DFT results

crystal	symmetry	case	theory	result
Mg3Sc3Rh2	P-62m	-	rev-vdW-DF2	density of states within about 0.4 eV of the Fermi level 0.747 states/eV per atom
Zn3NbZr4	#123	-	WC	density of states within about 0.4 eV of the Fermi level 0.863 states/eV per atom
Ta2TiO6	P42/mnm	-	HSE06 hybrid DFT	density of states within about 0.4 eV of the Fermi level 0.197 states/eV per atom; spin polarisation near the Fermi level 62.84 %; largest spin moment on one atom 0.944 μB
AgK2Rb3Sb2	#166	(10-10) face, t_film = 8.7 Å	MACE-MPA-0 (machine-learned potential)	surface energy 0.27 J/m²
Al2Ga2PAs3	#38	-	DD-RSH-CAM	calculated widest gap near the Fermi level 2.078 eV; calculated gap between filled and empty levels 2.078 eV
Ga2AgRhLa	#67	copper at the silver position, site fraction 1/6	AM05	density of states within about 0.4 eV of the Fermi level 0.538 states/eV per atom
GaCr4W	#216	molybdenum at the chromium position, site fraction 1/16	rev-vdW-DF2	density of states within about 0.4 eV of the Fermi level 0.744 states/eV per atom
Pb4CdS2Te3	Cm	-	r2SCAN meta-GGA	mean electron effective mass 0.26 electron masses